First-principles data

In4Al3GaS6Se2, 2D slab by DFT-LDA (remark: doubtful: it includes the strain energy of another functional's geometry) → alloy formation energy referenced to the corresponding In2Ga2S3Se and In2Al2S3Se sheets 5.314 meV atom⁻¹